Computed values

## Co12Ba2Si7 (space group P-6, no. 174)
r2SCAN meta-GGA results
magnetic moment: 0.37 μ_B/atom

## Fe2CdRbCl8 (space group C2/m, no. 12)
r2SCAN+U+rVV10 results
magnetic moment: 0.75 μ_B/atom